- trigonal LaO<sub>6</sub>PtSb (No. 149): SCAN (remark: doubtful) mean electron mass 2.90 electron masses